Computed values

[r2SCAN, of the electrons alone, at long wavelengths] TlCuHfS₃ (Cmcm): n = 2.960, optical birefringence = 0.382
[r2SCAN, of the electrons alone] BaGa₂SiSe₆ (P1): n = 2.460, optical birefringence = 0.086
[r2SCAN, of the electrons alone, at long wavelengths] PbSb2S4 (R-3m): n = 3.696, optical birefringence = 1.129
[r2SCAN, of the electrons alone, at long wavelengths] SrLu₂O(BO₃)₂ (Pnma): n = 1.743, optical birefringence = 0.022
[r2SCAN, of the electrons alone, at long wavelengths] beta-trisilicon tetranitride: n = 2.001, optical birefringence = 0.021 [observed: refractive index 2.04 (β, single crystal, at 589 nm, along c, immersion)]
[r2SCAN, of the electrons alone, at long wavelengths] Rb₂Cd(CO₃)₂ (R3̄m): n = 1.645, optical birefringence = 0.183
[PBEsol, of the electrons alone, at long wavelengths] Ca₈Si₁₉O₄₀F₁₂ (P1): n = 1.551, optical birefringence = 0.011
[r2SCAN, of the electrons alone, at long wavelengths] thallium hexafluorogermanate (Fm3̄m): n = 1.617, optical birefringence = 0.000
[r2SCAN, of the electrons alone, at long wavelengths] HgHfF₆ (R3̄): n = 1.551, optical birefringence = 0.041
[PBEsol, of the electrons alone, at long wavelengths] Li3AlF6 (C2): n = 1.411, optical birefringence = 0.009 [observed: Li3AlF6 (Pna21): refractive index 1.3714]
[r2SCAN, of the electrons alone, at long wavelengths] In₂(TeO₃)₃ (Pnma): n = 2.111, optical birefringence = 0.124
[r2SCAN, of the electrons alone] SrZrN₂ (R3̄m): n = 3.011, optical birefringence = 0.206
[r2SCAN, of the electrons alone, at long wavelengths] AgCa2YS4 (Cmmm): n = 2.361, optical birefringence = 0.027
[r2SCAN, of the electrons alone, at long wavelengths] calcite-type GaBO3 (R-3c): n = 1.859, optical birefringence = 0.092
[LDA, of the electrons alone] tin(IV) oxide (C2/m): n = 2.073, optical birefringence = 0.169 [observed: SnO2 (P42/mnm): refractive index 1.997 (at 589 nm); SnO2 (cassiterite, P42/mnm): size of the birefringence 0.1 (single crystal, natural gem)]
[r2SCAN, of the electrons alone, at long wavelengths] hafnium zirconate (P4̄m2): n = 2.214, optical birefringence = 0.120
[r2SCAN, of the electrons alone, at long wavelengths] Li₂SiN₂ (I4̄2d): n = 1.994, optical birefringence = 0.040
[r2SCAN, of the electrons alone, at long wavelengths] KScCr2O8 (P-3): n = 1.840, optical birefringence = 0.133
[r2SCAN, of the electrons alone, at long wavelengths] CsScF4 (P4/mmm): n = 1.495, optical birefringence = 0.011
[r2SCAN, of the electrons alone, at long wavelengths] Sr₄SnO₆ (R3̄c): n = 1.905, optical birefringence = 0.038
[r2SCAN, of the electrons alone, at long wavelengths] Rb₂NaLu₃F₁₂ (P2₁/m): n = 1.418, optical birefringence = 0.010
[r2SCAN, of the electrons alone, at long wavelengths] LiBeBO₃ (P1̄): n = 1.618, optical birefringence = 0.079
[r2SCAN, of the electrons alone, at long wavelengths] Tl₂Te₂Se (Pnma): n = 3.674, optical birefringence = 0.760
[r2SCAN, of the electrons alone, at long wavelengths] Ca₂MgF₆ (P312): n = 1.423, optical birefringence = 0.025
[r2SCAN, of the electrons alone, at long wavelengths] KI₃O₈ (P4̄2₁m): n = 1.802, optical birefringence = 0.215
[r2SCAN, of the electrons alone, at long wavelengths] Y₂Ti₃MoO₁₂ (P1̄): n = 2.377, optical birefringence = 0.227
[r2SCAN, of the electrons alone, at long wavelengths] LiCdGaF₆ (P312): n = 1.505, optical birefringence = 0.001
[r2SCAN, of the electrons alone, at long wavelengths] TiSnO₄ (I4₁md): n = 2.316, optical birefringence = 0.152
[r2SCAN, of the electrons alone, at long wavelengths] double perovskite barium indium tantalate: n = 2.084, optical birefringence = 0.000
[r2SCAN, of the electrons alone, at long wavelengths] LuInF₆ (R3̄): n = 1.432, optical birefringence = 0.007
[r2SCAN, of the electrons alone, at long wavelengths] Cs2NaInF6 (Fm-3m): n = 1.510, optical birefringence = 0.000
[r2SCAN, of the electrons alone, at long wavelengths] Sm₃WO₆(BO₃) (P6₃): n = 2.036, optical birefringence = 0.023